Simulation summary

Formula & Case & Functional & Remark & Δγ$_{GB}$ (specific resistance change from the clean GB) [fΩ m²] & Resistance-area product [fΩ m²] & ⟨R⟩, average electron reflection probability [%] & Landauer conductance divided by cross-sectional area [×10¹⁵ S/m²] \\
\hline
P at the Σ5 symmetric tilt GB in bcc Mo with boundary plane (210) and tilt axis [001] & sitting substitutionally on Mo positions, solute excess counted as 1.13 solute atoms per nm² & PBEsol + Landauer transport & the same calculation in r2SCAN missed its lab check on pure metals' clean boundaries; may not be converged & -0.003 & 0.905 & 53.1 & 0.5872 \\